DFT results

At the DFT (r2SCAN) level, an ordered alloy with Ca on 1 of 16 Mo sites in Mo (Im-3m) (neutral Mo15Ca cell of symmetry Pm-3m) shows an average lattice parameter a referred to the host unit cell of 3.174 Å.